tetragonal intermetallic Ti4PtGa [I422], biaxial ε∥ = +2.4%, (110) plane
functional: r2SCAN
electronic density of states near the Fermi level (within about 0.2 eV): 1.205 states/eV per atom
strain-induced change in total energy: 5.658 meV atom⁻¹
mean in-plane stress σ∥ (positive = tensile): 2.387 GPa

tetragonal intermetallic CoPd2 [I4/mmm]
functional: r2SCAN
electronic density of states near the Fermi level (within about 0.2 eV): 0.713 states/eV per atom
mean Fermi speed: 4.591 10⁵ m/s
spin polarization near the Fermi level: -59.90 %
arithmetic mean of the Voigt and Reuss shear moduli: 68.62 GPa
E_Hill: 181.6 GPa
elastic constant C11: 307.2 GPa

cubic cesium sodium zinc fluoride (Cs2NaZnF6) [Fm-3m]
functional: PBEsol
remark: doubtful: the average over energy may be far from the value at the Fermi level itself, and can even change the other way
electronic density of states near the Fermi level (within about 0.2 eV): 0.953 states/eV per atom

tetragonal intermetallic ScPd5Al4 [P4/mmm]
functional: HSE06
electronic density of states near the Fermi level (within about 0.2 eV): 0.337 states/eV per atom

MnRhPtNi [Pmmm]
functional: r2SCAN
electronic density of states near the Fermi level (within about 0.2 eV): 1.013 states/eV per atom
mean Fermi speed: 3.141 10⁵ m/s
spin polarization near the Fermi level: 8.42 %
highest spin magnetic moment among all atomic sites: 3.744 μ_B

tetragonal yttrium cobalt boride (YCo2B2) [I4/mmm]
functional: r²SCAN-L
electronic density of states near the Fermi level (within about 0.2 eV): 0.326 states/eV per atom

monoclinic intermetallic Ag5Au2 [C2/m], biaxial ε∥ = -1%, (100) plane
functional: r2SCAN
electronic density of states near the Fermi level (within about 0.2 eV): 0.258 states/eV per atom
strain-induced change in total energy: 1.552 meV atom⁻¹
mean in-plane stress σ∥ (positive = tensile): -1.276 GPa

hexagonal intermetallic TiMnIr6 [P-6m2]
functional: OFR2
electronic density of states near the Fermi level (within about 0.2 eV): 0.786 states/eV per atom
spin polarization near the Fermi level: 36.15 %
highest spin magnetic moment among all atomic sites: 2.363 μ_B

trigonal ruthenium molybdenum nitride (Ru3MoN2) [P3m1]
functional: MS1
electronic density of states near the Fermi level (within about 0.2 eV): 0.680 states/eV per atom

Bi4SeS2 [R-3m]
functional: r²SCAN+SOC
electronic density of states near the Fermi level (within about 0.2 eV): 0.147 states/eV per atom

tetragonal intermetallic CrCuPd6 [P4/mmm]
functional: PBEsol
remark: not the ground state
electronic density of states near the Fermi level (within about 0.2 eV): 1.407 states/eV per atom
spin polarization near the Fermi level: 35.39 %
arithmetic mean of the Voigt and Reuss shear moduli: 66.68 GPa
E_Hill: 179.3 GPa
elastic constant C11: 300.3 GPa
elastic constant C12: 115.4 GPa

MgZnPbVO6 [R3]
functional: PBEsol+SOC
electronic density of states near the Fermi level (within about 0.2 eV): 0.373 states/eV per atom

trigonal scandium copper phosphide (ScCu3P2) [P-3m1], same cell size and shape as YCu3P2
functional: r²SCAN-L
electronic density of states near the Fermi level (within about 0.2 eV): 0.088 states/eV per atom

Ca3PdGa3Ge2 [P-62m]
functional: v2-sregTM
electronic density of states near the Fermi level (within about 0.2 eV): 0.317 states/eV per atom

tetragonal intermetallic U2Ir2In [P4/mbm]
functional: LDA
electronic density of states near the Fermi level (within about 0.2 eV): 2.106 states/eV per atom
spin polarization near the Fermi level: 28.80 %
highest spin magnetic moment among all atomic sites: 0.308 μ_B

trigonal In4NAs3 [P3m1], +3% strain along the [0001] axis, no transverse cell relaxation
functional: LDA
electronic density of states near the Fermi level (within about 0.2 eV): 0.126 states/eV per atom